Simulation summary

formula & space group & system & method & remark & result \\
\hline
Rh5Al & - & (101) film, about 11 Å thick ({331} on the underlying cubic axes), with Ir for the outermost Rh & HSEsol & - & work function 5.01 eV \\
Cu$_4$Ni$_2$Sc & I4/mmm, tetragonal & scandium-site lutetium, 1 in 4 & r²SCAN & - & substitution energy -0.12 eV \\
Al$_2$Mg$_2$S$_3$Te$_2$ & P$\bar{3}$m1, trigonal & two-dimensional structure, 1 layer & rVV10 & - & formation energy -1.05 eV per atom \\
OS$_5$W$_2$ & I4/mmm, tetragonal & - & TPSS & - & calculated band gap 0.00 eV \\
BaRh2B2 & I4/mmm & (101) surface, 3.7 Å film & r²SCAN & - & mean distance to the nearest neighbour 2.257 Å; distance between the film's outermost nuclei 2.207 Å; shortest distance between two atoms 1.981 Å \\
Ag$_5$Sc$_4$Zr & P4/mmm, tetragonal & - & r2SCAN+D3(BJ)-ATM & - & calculated band gap 0.00 eV \\
C$_3$CrTaZr(010) & Imm2, orthorhombic & 8.9 Å film & WC & - & calculated band gap 0.00 eV \\
As$_2$Pd$_8$Pt(110) & C2/m, monoclinic & 3.8 Å film & r2SCAN+SOC & - & density of states within about 0.2 eV of the Fermi level 0.728 states/eV per atom \\
Cs$_2$F$_5$OV(100) & I4mm, tetragonal & 9.3 Å film & AM05 & - & ionization potential 7.22 eV \\
CoNiCu3 & R3m & (11-20) surface, 5.0 Å film & SOGGA & - & density of states within about 0.2 eV of the Fermi level 0.999 states/eV per atom; spin polarisation near the Fermi level -54.43 %; largest spin moment on one atom 1.867 μB \\
Ag2CuSbTe4 & I-42m & - & SevenNet-l3i5 (machine-learned potential) & - & formation energy -0.07 eV per atom \\
AgPt(010) & Pmmn, orthorhombic & 9.4 Å film & rMS-RPBEl & doubtful: the cells may differ in a second way, such as a distortion that only some of them made, so their differences needn't come from the stated change & density of states within about 0.2 eV of the Fermi level 0.600 states/eV per atom \\